| Formula | System | Functional | Remark | Mean polar displacement of Ti along a [Å] | Mean polar displacement of Ti along b [Å] | Mean polar displacement of Ti along c [Å] |
|---|---|---|---|---|---|---|
| Pb-substituted perovskite SrTiO3 (1 Pb on Sr sites per 8 formula units) | stress-free, space group R3, pseudocubic axes a ≤ b ≤ c | PBEsol | not checked against measurements; omits the quantum motion that keeps real SrTiO3 non-polar; includes local shifts around the defects | 0.065 | 0.065 | 0.065 |